Simulation summary

[HSE] hexagonal N₃NbTiZr (P6₃22): average DOS within approximately ±0.4 eV of the Fermi level = 0.415 states/eV per atom
[GGA-PBEsol] cubic CoMn₄Ni₃ (Im3̄m): average DOS within approximately ±0.4 eV of the Fermi level = 0.753 states/eV per atom, spin polarisation in the vicinity of the Fermi level = -0.49 %, Voigt–Reuss–Hill shear modulus = 85.95 GPa, polycrystalline Young's modulus (Hill) = 222.5 GPa, max. Γ phonon freq. (computed cell) = 293.3 cm-1, largest local magnetic moment (spin contribution) = 3.353 μ_B
[r²SCAN] monoclinic F₈InNi₂ (C2/m) (remark: not the ground state): average DOS within approximately ±0.4 eV of the Fermi level = 0.289 states/eV per atom, spin polarisation in the vicinity of the Fermi level = -89.90 %, largest local magnetic moment (spin contribution) = 2.012 μ_B
[BEEF-vdW] YSi (P21/m): average DOS within approximately ±0.4 eV of the Fermi level = 0.548 states/eV per atom